Computed values

| Crystal | Space group | Case | Method | Remark | Result |
|---|---|---|---|---|---|
| InGaP2 | Pm | neutral Ga vacancy (site 3 of 3), 24-atom cell, from the pure elements | MACE-MPA-0 (machine-learned potential) | - | defect formation energy 2.89 eV |
| willemite-II Si<sub>3</sub>N<sub>4</sub> | - | Sb substituting for Si (Sb<sub>Si</sub>), 8.33% Sb doping | RPBE | doubtful: the moment doesn't fit the electron count, so bands are partly filled on this k-mesh | total spin magnetic moment of the cell 0.894 Bohr magnetons; maximum site-projected spin moment 0.156 Bohr magnetons |
| GeSi<sub>2</sub>N<sub>4</sub> | P2<sub>1</sub>/m | neutral N self-interstitial (N<sub>i</sub>), 28 atoms per supercell | PBE | - | total spin magnetic moment of the cell 1 Bohr magnetons; maximum site-projected spin moment 0.544 Bohr magnetons |
| ordered Mg<sub>0.5</sub>Zn<sub>0.5</sub>O | R3m | (11-20)-oriented surface, thickness t = 4.9 Å | PBEsol | - | ionization potential 5.19 eV |
| InGa<sub>2</sub>Al<sub>2</sub>As<sub>5</sub> (indium gallium aluminum arsenide) | Cm | neutral Ga vacancy (V<sub>Ga</sub>) (site 2 of 2), pure-element reservoirs, 30-atom supercell | MACE-MPA-0 (machine-learned potential) | - | defect formation energy 2.76 eV |
| WMoSe3Te | P3m1 | neutral Te-on-Mo antisite, 24-atom cell | PBE+D3(BJ) | - | average outward breathing displacement of the defect's nearest neighbours 0.141 Å; maximum displacement of a host atom from its unrelaxed position 0.178 Å |
| Pt-Zn-Al compound Pt<sub>3</sub>Zn<sub>3</sub>Al<sub>2</sub> | Pm | neutral Zn vacancy (V<sub>Zn</sub>) (next to 3 Al, 6 Pt and 4 Zn), 32 atoms per supercell | r2SCAN | - | N(E) within ~0.4 eV of E<sub>F</sub> 0.294 states/eV per atom |
| GaP (gallium phosphide) | R3m | Cd substituting for Ga (Cd<sub>Ga</sub>), biaxial ε<sub>∥</sub> = +1.6% on (111), doping level 1/16 | PBE | - | lattice constant a 3.954 Å; length of lattice vector c 9.522 Å; average bond length at the dopant site (4 nearest neighbors) 2.536 Å; ΔV/V (per-atom volumes) 0.522 % |
| CuAl2SiN4 | P-6m2 | (11-20) surface, 7.9 Å film | PBEsol | - | surface energy 1.75 J/m^2 |
| SnSi<sub>2</sub>Ge<sub>3</sub> | Imm2 | (010)-oriented surface, 12.1 Å thick hydrogen-passivated film | LDA | - | ionization potential 4.02 eV |
| InGa<sub>2</sub>P<sub>2</sub>Bi | P3m1 | neutral Ga self-interstitial (Ga<sub>i</sub>), 24 atoms per supercell | PBEsol | - | maximum displacement of a host atom from its unrelaxed position 1.909 Å |
| HfSSe | Cm | - | r²SCAN+D3(BJ) | - | lattice constant a 13.73 Å; cell parameter along the b axis 3.684 Å; length of lattice vector c 8.811 Å |